optB88-vdW gives Sr substituting for Ba in Ba2Zn3In4Sn (P-4m2) (25% Sr) (remark: doubtful: the k-mesh, or the interpolation on it, may be too coarse) a density of states within about 0.4 eV of the Fermi level of 0.368 states/eV per atom. PET-MAD-S 1.6 (machine-learned potential) gives substitutional In on the Ge site (InGe) in tantalum germanide TaGe2 (#153) (1/18 substitution) a substitution energy of 0.8 eV. DFT-HSE06 predicts that substitutional Eu on the Rb site (EuRb) (next to 8 Rb and 6 Sb) in rubidium copper antimonide Rb5CuSb2 (#166) (1/20 substitution) (remark: doubtful) has a calculated widest gap near the Fermi level of 0.532 eV. r²SCAN+rVV10 gives the neutral P vacancy (VP) in titanium phosphide Ti4P3 (#220) (supercell of 28 atoms) a density of states within about 0.4 eV of the Fermi level of 0.590 states/eV per atom. DFT-r2SCAN predicts that TaNbCo8Al2 intermetallic (#156) has a density of states within about 0.4 eV of the Fermi level of 0.969 states/eV per atom, a spin polarisation near the Fermi level of -36.78 % and a largest spin moment on one atom of 1.832 μB. TASK predicts that a (010)-oriented Ba2CN2Br2 surface (#12) (t_film = 11.5 Å) (remark: doubtful: the result may have an error that comes from the set-up or the analysis) has a calculated smallest direct gap of 4.632 eV. r²SCAN+D3(BJ) predicts that a nanosheet of ZrHf2S4Te2 (#12) (layer number N = 1) has a formation energy of -1.5 eV/atom. DFT (LDA) predicts that the (110) face of AuAgIn intermetallic (#107) (t_film = 11.2 Å) (remark: doubtful: it includes the strain energy of another functional's geometry) has a surface energy of 1.0 J/m2. DFT-HSE06 predicts that the (010) face of cadmium zinc telluride CdZn2Te3 (#44) (t_film = 6.6 Å) has an electron affinity of 3.4 eV. r²SCAN+rVV10 predicts that beta-GaS (P63/mmc) has a lattice constant a of 3.581 Å and a lattice constant c of 15.51 Å. In the lab, it shows a = 3.585, c = 15.5 Å (hP8). r²SCAN+SOC gives a neutral native Pd interstitial (Pd_i) in calcium palladium aluminum germanide Ca2Pd4AlGe3 (#115) (supercell of 30 atoms) a density of states within about 0.4 eV of the Fermi level of 0.447 states/eV per atom. MACE-MPA-0 (machine-learned potential) predicts that a neutral Ti vacancy (8-fold site) in Ti3Co5B2 (P4/mbm) (40-atom cell, from the pure elements) has a formation energy of 2.9 eV.